BEEF-vdW run on Ga4Mg2Y (C2/c) finished: density of states N(E) averaged over approximately EF ± 0.4 eV = 0.419 states/eV per atom
DFT (PBEsol) run on NbPt6Sn (P4/mmm), neutral Sn vacancy, 32-atom cell finished: density of states N(E) averaged over approximately EF ± 0.4 eV = 0.492 states/eV per atom
rev-vdW-DF2 run on RuCu3Zn4 (P4/mmm), Ag substituting for Zn, 1 in 16 finished: density of states N(E) averaged over approximately EF ± 0.4 eV = 0.352 states/eV per atom
DFT (PBEsol) run on CsCl-type AlNi finished: density of states N(E) averaged over approximately EF ± 0.4 eV = 0.442 states/eV per atom
hybrid DFT (HSE06) run on MoSi2-type PdTi2 (I4/mmm), Sr dopant on a Ti site, 1/18 substitution finished: density of states N(E) averaged over approximately EF ± 0.4 eV = 0.562 states/eV per atom
DFT (LDA) run on S7SeSn2Ta2 (P3m1) finished: density of states N(E) averaged over approximately EF ± 0.4 eV = 0.306 states/eV per atom
DFT (r2SCAN) run on 211 MAX phase AlCV2, Sb dopant on an Al site, 1/8 substitution finished: density of states N(E) averaged over approximately EF ± 0.4 eV = 0.567 states/eV per atom
DFT (LDA) run on CrIr7 (Fm-3m), Au dopant on an Ir site (next to 12 Ir), 1/28 substitution finished: density of states N(E) averaged over approximately EF ± 0.4 eV = 0.892 states/eV per atom, spin polarization P close to the Fermi level = 11.80 %, maximum local spin moment = 1.381 μ_B
DFT (PBEsol) run on V5W11 (P4/mmm), neutral W on the vanadium site (site 2 of 3), cell size N_atoms = 32 finished: density of states N(E) averaged over approximately EF ± 0.4 eV = 0.466 states/eV per atom
HISS run on Al3As4In3N2 (P3m1), Ge dopant on an As site (site 3 of 4), 1/12 substitution finished: density of states N(E) averaged over approximately EF ± 0.4 eV = 0.093 states/eV per atom
hybrid DFT (HSE06) run on AuInNiRh (F-43m), neutral Au on the Ni site, cell size N_atoms = 32 finished: density of states N(E) averaged over approximately EF ± 0.4 eV = 0.274 states/eV per atom
TM run on AlMgZr2 (P4/mmm) finished: density of states N(E) averaged over approximately EF ± 0.4 eV = 0.773 states/eV per atom